I-42m Cu2CdSiTe4(001) on Fm-3m CaTe(100)
functional: r2SCAN+rVV10
work of separation: 0.61 J m-2
minimum distance across the interface d$_{min}$: 2.77 Å
interface dipole potential step ΔV: 0.64 eV

Fm-3m PtSn2(110) on Pnma NdRhO3(100)
functional: r2SCAN+rVV10
remark: this method failed a lab check: work of separation
work of separation: 1.30 J m-2

P6$_{3}$/mmc terbium(10$\bar{1}$0)/I4$_{1}$/a strontium tungstate (001)
functional: r2SCAN+rVV10
remark: this method failed a lab check: work of separation
work of separation: 1.08 J m-2

P6$_{3}$/mmc rhodium monotelluride (10$\bar{1}$0)/P4/mmm iron platinum (001)
functional: r2SCAN+rVV10
work of separation: 2.74 J m-2
minimum distance across the interface d$_{min}$: 2.46 Å
work function difference (RhTe minus FePt): 0.24 eV